Simulation summary

InGa3As4 (space group Pmm2), +0.5% biaxial strain in the (010) plane by AM05 → strain-induced change in total energy 0.515 meV/atom, mean biaxial stress (tension positive) 0.635 GPa
NbRuSi (space group P-6m2), +3% biaxial strain in the (10-10) plane, other dimensions held by PET-OMat-S (machine-learned potential) → strain-induced change in total energy 34.90 meV/atom, mean biaxial stress (tension positive) 11.51 GPa
rutile GeO2, ε_[001] = +2%, uniaxial by rigid-ion Morse (force field) → strain-induced change in total energy 5.181 meV/atom, uniaxial stress (tension positive) 8.670 GPa
C15 NbCr2 (space group Fd-3m, no. 227), +2.4% uniaxial deformation along [110], cell otherwise fixed by PET-OMat-S (machine-learned potential) → strain-induced change in total energy 7.011 meV/atom, uniaxial stress (tension positive) 6.658 GPa